| Formula | Space group | Case | Functional | Remark | Result |
|---|---|---|---|---|---|
| TiSi2 | Cmcm, #63 | Ru impurity, chemical-potential range limited by precipitation of the pure elements or by vacancies forming spontaneously, without other compounds as competing phases | r²SCAN | not checked against measurements | activation energy for interstitial diffusion at equilibrium under Ti-rich conditions, referenced to the most stable site 4.86 eV; activation energy for interstitial diffusion at equilibrium under Si-rich conditions, referenced to the most stable site 4.15 eV |
| V2N | P-31m | dissolved Ga, rich limits set by the pure elements or spontaneous vacancies, ignoring other compounds | RPBE on r²SCAN geometries | not checked against measurements | activation energy for interstitial diffusion at equilibrium under V-rich conditions, referenced to the most stable site 4.04 eV; activation energy for interstitial diffusion at equilibrium under N-rich conditions, referenced to the most stable site 5.31 eV |
| Zr | P6_3/mmc, #194 | Pd impurity | PBEsol on r²SCAN geometries | the same calculation in r2SCAN missed its lab check | equilibrium activation enthalpy of interstitial diffusion, with its most stable site as the zero of energy 1.63 eV |